Simulation summary

| crystal | space group | case | theory | remark | energy of the first plasmon for the polarisation of highest conductivity or averaged over polarisations [eV] |
|---|---|---|---|---|---|
| Sr2Mg3Ag | R-3m | wavelength: 300, thickness: 10 | PBE, for the best-conducting or the mean polarisation | - | 8.55 |
| rhombohedral Li2Mg5Hf10N16 (lithium magnesium hafnium nitride) | R-3m | wavelength: 633, thickness: 10 | r2SCAN, for the best-conducting or the mean polarisation | - | 1.36 |
| orthorhombic ZrPtP (zirconium platinum phosphide) | Pnma | wavelength: 633, thickness: 10 | PBEsol, for the best-conducting or the mean polarisation | above a zero of ε1 at 1.03 eV that is too damped to count | 21.05 |
| Sr2In | I4/mmm | wavelength: 555, thickness: 10 | PBEsol, for the best-conducting or the mean polarisation | - | 9.07 |
| hexagonal SrGaC3 (strontium gallium carbide) | P6/mmm | - | r2SCAN, for the best-conducting or the mean polarisation | - | 8.39 |
| rhombohedral Ag2IrI6 (silver iridium iodide) | R-3 | - | r2SCAN+rVV10, for the best-conducting or the mean polarisation | - | 17.63 |
| Ti2CdC MAX phase | - | wavelength: 800, thickness: 10 | PBEsol, for the best-conducting or the mean polarisation | above a zero of ε1 at 1.39 eV that is too damped to count | 12.18 |
| tetragonal ScAlTe (scandium aluminum telluride) | P4/nmm | - | r2SCAN+rVV10, for the best-conducting or the mean polarisation | - | 16.59 |
| tetragonal Mg-Pt-Sn compound MgPt2Sn2 | P-4m2 | wavelength: 633, thickness: 10 | PBEsol, for the best-conducting or the mean polarisation | - | 12.64 |
| hexagonal Sr-Hg compound SrHg3 | P63/mmc | - | r2SCAN, for the best-conducting or the mean polarisation | - | 6.64 |
| rhombohedral CaZrSe2 (calcium zirconium selenide) | R-3m | - | r2SCAN, for the best-conducting or the mean polarisation | - | 11.62 |
| rhombohedral K-Mg-Cd compound K2Mg8Cd9 | R-3m | - | r2SCAN, for the best-conducting or the mean polarisation | - | 8.68 |
| orthorhombic YBC | Cmcm | - | r2SCAN+rVV10, for the best-conducting or the mean polarisation | - | 17.50 |
| tetragonal Nb-W-Al compound NbW2Al | P42/mmc | wavelength: 633, thickness: 10 | PBEsol, for the best-conducting or the mean polarisation | - | 20.70 |
| PtAlGe | F-43m | - | r2SCAN, for the best-conducting or the mean polarisation | - | 16.99 |
| tetragonal CaNiOsSi2 (calcium nickel osmium silicide) | I-4m2 | - | r2SCAN+rVV10, for the best-conducting or the mean polarisation | - | 18.00 |